Computed values

Co4Pd3 (space group I4/mmm, no. 139) / DFT-r2SCAN / formation enthalpy 0.03 eV atom⁻¹
ScV2O4 (space group I41/amd), (101) surface / DFT-r2SCAN / surface energy 1.88 J m-2